DFT results

formula & symmetry & system & functional & remark & result \\
\hline
indium(I) chloride & - & isolated sheet & LDA & - & electron affinity 2.62 eV \\
ordered Cd0.5Hg0.5S0.5Te0.5 & R3m, rhombohedral & - & MACE-MPA-0 (machine-learned potential) & - & elastic constant C44 11.30 GPa; Poisson's ratio (Hill average) 0.343; longitudinal speed of sound in a polycrystal 2.991 km/s; transverse speed of sound in a polycrystal 1.461 km/s; elastic Debye temperature 154.1 K \\
Fe3Co2Pt & P-3m1, trigonal & keeping the Fe3Co2Ni lattice & PBEsol & - & magnetic moment 2.01 μB per atom \\
WTeCrO9 & P3m1, trigonal & - & PBE & doubtful: the gap is so narrow that the bands may be crossed or inverted & calculated band gap 0.09 eV \\
CuAu-ordered In0.5Ga0.5Sb & - & +2% (001) biaxial strain & PET-OMAD-S+D3(BJ) (machine-learned potential) & - & lowest optical phonon at the zone centre (negative if imaginary) 38.59 cm⁻¹ \\
AuSbTe2 & R3m, rhombohedral & -4.5% (11-20) biaxial strain & PET-OMAD-S (machine-learned potential) & - & volume 25.4 Å³ per atom \\
HfSnSe4 & - & isolated sheet & PBEsol & - & work function 5.92 eV \\
SrSnS3 & Pnma, orthorhombic & - & MACE-MPA-0 (machine-learned potential) & - & volume 23.4 Å³ per atom \\
MgB12C2 & R-3m, rhombohedral & - & LDA & doubtful: it includes the strain energy of another functional's geometry & formation energy 0.00 eV per atom \\
GeSi2N4 & Pm & -0.75% biaxial strain in the (010) plane & GFN1-xTB (tight binding) & doubtful & electron effective mass 1.38 electron masses \\
BiCoO2F2 & C2/c, monoclinic & - & r2SCAN & - & magnetic moment 0.00 μB per atom \\
LiAgMn2O4 & P2/m, monoclinic & - & PBE & - & volume 11.2 Å³ per atom \\
Mo3ZrNb2N6 & P3m1, trigonal & - & r2SCAN & - & density 8.439 g/cm³; mean distance to the nearest neighbour 2.178 Å; lattice constant a 3.122 Å; lattice constant c 15.13 Å; mean distance from the Mo site to its 6 nearest neighbours 2.197 Å \\
SnGeSe2 & Pmc21 & -4.5% uniaxial strain along [100], other dimensions held & rVV10 & - & lowest optical phonon at the zone centre (negative if imaginary) 28.89 cm⁻¹ \\
OsPt2Ni & P4/mmm, tetragonal & - & PBEsol & - & density of states within about 0.2 eV of the Fermi level 1.278 states/eV per atom; shear modulus (Hill average) 134.9 GPa; Young's modulus (Hill average) 353.4 GPa; elastic constant C11 432.6 GPa; elastic constant C12 257.9 GPa; elastic constant C13 235.6 GPa \\
W2MoSi6 & C222, orthorhombic & +1% (001) biaxial strain & PBEsol & - & lowest optical phonon at the zone centre (negative if imaginary) 154.6 cm⁻¹ \\